Computed values

LiO2Cl (space group Cmcm), P = 3 GPa by evGW0@r2SCAN => calculated bandgap 6.48 eV